DFT results

compound; symmetry; system; functional; remark; result; experiment
MgTe:Li (48% ZnTe, [Li] = 10^17.3 cm⁻³, growth temperature 600 °C, anion share 1); -; -; HSE (33% exact exchange) defect energies in mass action; -; "log10 of the p-type carrier density in 1/cm³ 16.75; log10 of the compensating charge concentration in cm⁻³ 16.62"; -
Cl4 Li1 Tb1; I4_1/a; -; r2SCAN+rVV10; -; "density ρ 3.83 g/cc; decomposition energy ΔEd (compound minus competing phases) 11 meV/atom"; -
ScZrCH; P3m1; -; BEEF-vdW; -; E_form -0.59 eV atom⁻¹; -
ATO-type GaPO4 with Si and a proton; -; -; our DFT code (PBE-D4); -; "Eb(NH3) 140 kJ/mol; Eb(H2O) 82.1 kJ/mol; Eb(PH3) 65.6 kJ/mol; pore limiting diameter 4.0 Å"; -
F7 Pb1 Ta1; P2_1; -; DFT-HSE06; -; calculated direct band gap 6.04 eV; -
Ga4 Li1 Y1; P-6m2; (0001) surface; DFT-PBE; -; specific surface energy 0.75 J/m2; -
ZnTe, doped with 10^20 cm⁻³ P, grown at 1000 °C with anion share 0.98; -; -; VASP (PBEsol with hybrid band edges); -; "log10 of the p-type carrier density in 1/cm³ 19.74; acceptor level above the valence band maximum 0.0447 eV; log₁₀ solid solubility (cm⁻³) 18.71; chemical-potential supersaturation 0.570 eV"; -
Pd3Ti (AuCu3 prototype, titanium richness 0.35); -; -; DFT-PBE; -; "average E_surf 1.35 J/m2; avg. surface stress 0.732 N/m"; -
Np1 Pt2 Si2; P4/nmm; -; DFT-r2SCAN; the magnetic order is undecided; "maximum magnetic moment on an individual atom 3.71 μB; magnetization 0.00 T; abs(P(EF)) 0.0 %; E(lowest non-FM order) − E(FM) -1 meV per magnetic atom"; -
Fe1 Li1 P1; P4/nmm; -; DFT-r2SCAN; -; volume per atom 14.0 Å^3/atom; -
indium antimonate; I4_1md; (100) surface; band alignment in G0W0 (on r2SCAN's bands); -; "G0W0 ionization potential 9.18 eV; electron affinity χ of the lowest-energy surface from G_0W_0 6.48 eV"; -
O16 Pb1 Si4 Zr3; Cm; -; r2SCAN+rVV10; -; "density ρ 5.32 g/cc; decomposition energy ΔEd (compound minus competing phases) 24 meV/atom; E_coh 6.67 eV atom⁻¹"; -
Bi1 Ir1 O6 W1; Pna2_1; -; DFT-r2SCAN; -; magnetization M 0.00 μB per atom; -
cadmium chloride; Pnnm; -; r2SCAN+D4; -; "density ρ 4.13 g/cc; decomposition energy ΔEd (compound minus competing phases) 16 meV/atom"; CdCl2 (R-3m): density 4.05 g/cm³ (given as relative density)
Hf2Ge3Sb; P4mm; -; DFT-r2SCAN; -; E_form -0.41 eV atom⁻¹; -
Mo3As4; C2/m; -; DFT-r2SCAN; -; calculated energy gap 0.00 eV; -
GaP containing 5×10¹⁶ zinc atoms/cm³ at a strain of +0.52%; -; -; VASP (r2SCAN); -; "EB 53.6 meV; r_rms 2.14 nm; freeze-out temperature Tf 162 K"; -
Ba1 Cs1 P7; P2_1/m; -; r2SCAN+rVV10; -; E_form -0.55 eV atom⁻¹; -
scandium diiodide; P-3m1; -; r2SCAN+rVV10; the magnetic order is undecided; "maximum magnetic moment on an individual atom 0.27 μB; magnetization 0.00 T; abs(P(EF)) 0.0 %; E(lowest non-FM order) − E(FM) -4 meV per magnetic atom"; -
KLiIr4B4; P4/mmm; (001) surface, another cut; DFT-PBE; -; specific surface energy 0.68 J/m2; -
Pt2 Sb1 Tl1; P-6m2; (11-20) surface; r2SCAN+rVV10; -; specific surface energy 1.12 J/m2; -
Nb2TcRhAs2; P21/m; -; DFT-r2SCAN; -; "density ρ 9.57 g/cc; decomposition energy ΔEd (compound minus competing phases) 40 meV/atom; E_coh 5.62 eV atom⁻¹; DOS at EF 0.36 per eV per atom"; -
ThPt2Ge2; I4/mmm; -; r2SCAN+rVV10; -; "density ρ 13.42 g/cc; E_coh 6.24 eV atom⁻¹; DOS at EF 0.44 per eV per atom"; -
tantalum oxynitride; P2_1; -; DFT-r2SCAN; -; "density ρ 10.74 g/cc; decomposition energy ΔEd (compound minus competing phases) 102 meV/atom; E_coh 7.27 eV atom⁻¹"; -
Al1 Sb1 Zr1; P4/nmm; -; DFT-r2SCAN; -; "density ρ 6.01 g/cc; decomposition energy ΔEd (compound minus competing phases) 176 meV/atom; E_coh 4.39 eV atom⁻¹; DOS at EF 0.59 per eV per atom"; -
Ir1 Ni2 Pt2; I4mm; -; DFT-r2SCAN; -; E_form -0.04 eV atom⁻¹; -
Be1 P1 S4 Tl1; I-4; (310) surface; r2SCAN+rVV10; perhaps lowered by a distortion; specific surface energy 0.31 J/m2; -
Rh/Ru(0001), 100 °C, 100 Pa; -; -; RPBE; -; "minimum exchange energy with the second layer 0.43 eV; activation barrier for the O + H reaction 1.18 eV; barrier height for OH + H 0.83 eV"; -
LaCoSi2; Cmcm; (110) surface; DFT-r2SCAN; -; specific surface energy 1.35 J/m2; -
F6 Rb2 S1; Fm-3m; -; r2SCAN+rVV10; -; calculated energy gap 4.05 eV; -
Ge1 P1 Pd1; Pbca; -; r2SCAN+rVV10; -; volume per atom 16.5 Å^3/atom; -
copper(I) iodide; Pnma; -; HSE06+D3; -; "calculated direct band gap 2.54 eV; density ρ 6.19 g/cc; decomposition energy ΔEd (compound minus competing phases) 61 meV/atom"; "CuI (marshite, F-43m): density 5.63 g/cm³; CuI (γ, F-43m): band gap 3.1 eV (direct)"